- K2ClBr in R-3m, (11-20) surface, 6.8 Å film: PBE+D3(BJ) ionization energy 5.50 eV
- cobalt ferrite in Fd$\bar{3}$m: r2SCAN calculated band gap 0.00 eV
- NbCo$_6$Ge$_6$(10$\bar{1}$1) surface in P6/mmm, 3.7 Å thick film: r2SCAN work function 4.75 eV
- wurtz-stannite Li$_2$CdSnS$_4$: r2SCAN (remark: doubtful: it includes the strain energy of another functional's geometry) formation energy -1.03 eV/atom
- Sc4PdPtCd2Zn4 in Cm: PBEsol volume 17.3 Å³/atom
- Mg$_2$Hg$_3$STe$_4$ in Cm, neutral V$_{\mathrm{Mg}}$ (next to 4 Te), cell size N$_{atoms}$ = 30: PBE mean outward shift of the defect site's first shell of neighbours -0.251 Å, largest shift of a host atom 0.364 Å
- CsCdBr3 in P63/mmc, (10-10) surface, 13.2 Å film: PBE0@PBE electron affinity 2.02 eV
- CoCuAl$_2$ in P4/mmm: PBEsol (remark: without LO-TO splitting) highest zone-center phonon frequency 362 cm-1
- In$_2$AlAs$_2$Sb(100) surface in Imm2, 8.7 Å thick film: r2SCAN calculated band gap 1.27 eV
- Zn4Sn2SiGeO12 in R3: MACE-MPA-0+D3(BJ) (machine-learned potential) elastic constant C44 87.98 GPa, highest zone-centre vibration of the computed cell 731.6 cm⁻¹, Poisson's ratio (Hill average) 0.301, longitudinal speed of sound in a polycrystal 7.152 km/s, transverse speed of sound in a polycrystal 3.818 km/s, elastic Debye temperature 583.4 K
- WSi$_3$C$_4$ in P3m1: r2SCAN formation energy -0.09 eV/atom
- IrCu$_3$Al$_5$ in Imm2: PBE (remark: doubtful: the k-mesh, or the interpolation on it, may be too coarse) density of states within about 0.2 eV of the Fermi level 0.342 states/eV per atom
- Sc$_2$GaAl$_2$N$_5$ in Imm2: PET-OMat-S (machine-learned potential) volume 12.4 Å³/atom
- tin dioxide(0001) surface in P3$_1$21, 8.3 Å thick film: PBEsol mean distance to the nearest neighbour 1.955 Å, distance between the film's outermost nuclei 6.115 Å, shortest distance between two atoms 1.921 Å
- orthorhombic cadmium metastannate, Cu$_{\mathrm{Cd}}$, 1/8 substitution: vdW-DF2 net spin moment of the cell 1 μB, largest spin moment on one atom 0.557 μB
- Y$_3$GaO$_6$ in R3: r2SCAN (remark: doubtful: it includes the strain energy of another functional's geometry) energy of mixing from Y2O3 and Ga2O3 in the R-3c structure 57.80 meV/atom
- In$_6$TeSe$_2$S$_3$ in Cm: PBE+D3(BJ) volume 28.8 Å³/atom
- Ti$_2$Ta$_2$C$_3$ in R3m: PBEsol lattice constant a 3.085 Å, lattice constant c 30.05 Å
- Ta$_2$Hf$_2$CN$_3$ in P$\bar{6}$m2, Mo$_{\mathrm{Hf}}$, 1/8 substitution: PET-MAD-S 1.6 (machine-learned potential) substitution energy 2.42 eV
- GeSi$_{15}$ in Cm, neutral V$_{\mathrm{Si}}$ (site 7 of 15), cell size N$_{atoms}$ = 48: PW91 (remark: doubtful: the moment doesn't fit the electron count, so bands are partly filled on this k-mesh) net spin moment of the cell 1 μB, largest spin moment on one atom 0.182 μB
- CaCdMo2O8 in I-4, V substituting for Mo (site 2 of 2), 1 in 4: PBEsol net spin moment of the cell 1 μB, largest spin moment on one atom 0.139 μB
- In$_2$AlGa$_5$As$_8$ in Cm: PET-OMat-S (machine-learned potential) volume 25.2 Å³/atom
- chalcopyrite copper gallium diselenide(110) surface, 5.9 Å thick film: PBE (remark: doubtful: it includes the strain energy of another functional's geometry) surface energy 0.29 J/m2
- PtNiSi$_2$(010) surface in Pmn2$_1$, 10.8 Å thick film: PET-OMat-S (machine-learned potential) surface energy 1.59 J/m2